DFT results

InAlSe3, neutral Se vacancy (next to 3 Al) in a sheet, 45-atom cell by HSE06 (remark: doubtful) => ionization energy 6.8 eV
Ca1 Hg1 O2 (#194), (11-20) facet, film thickness 3.6 Å by HSE06 => ionization energy 6.7 eV
F4 Li1 Lu1 (#88), (101) facet, film thickness 9.2 Å by HSE06 => ionization energy 9.6 eV
AgCd2GaSe4 (I-42m), (100) surface, 15.0 Å film by r2SCAN+rVV10 => ionization energy 6.1 eV
Y4Ga2O (I4/mmm), (100) surface, 4.5 Å film by HSE06 (remark: doubtful: this k-mesh is coarse for a metal) => ionization energy 2.6 eV
Cl1 Ni1 O3 Sr2, (100) thin film, approximately 8 Å thick, with V on the outermost Ni sites by r2SCAN => ionization energy 3.9 eV
As1 Ba2 Bi1 Hg1 (#36), (100) facet, film thickness 4.8 Å by HSE06 => ionization energy 2.7 eV
B2 Ba2 Ni1 O6 (#12), (100) facet, film thickness 12.3 Å by PBEsol => ionization energy 3.3 eV
Hf1 In2 O5 (#63), (001) facet, film thickness 16.1 Å by vdW-DF-cx => ionization energy 6.0 eV
Cr2 Mg2 O7 (#12), (110) facet, film thickness 9.9 Å by r2SCAN+rVV10 => ionization energy 5.2 eV
O1 Si1 Y1 (#166), (11-20) facet, film thickness 7.5 Å by EV93 => ionization energy 3.3 eV
In1 P1, (110) thin film, approximately 10 Å thick, with Sb on the outermost P sites by HSE06 => ionization energy 4.6 eV